Al4Te2SeS (space group Cm) | PBE+D3(BJ) | cell volume per atom 26.7 Å³ per atom
Al2Sc2InGa2N7 (space group Imm2, no. 44) | DFT (PBEsol) | cell volume per atom 10.2 Å³ per atom
Li2TaNbO6 (space group P4/m, no. 83) | DFT (PBE) | electron band mass 0.46 m_0
Na3CuO3 (space group P4_2/mnm, no. 136), biaxially strained by -1.5% in the (110) plane | DFT-LDA (remark: doubtful) | electron band mass 2.13 m_0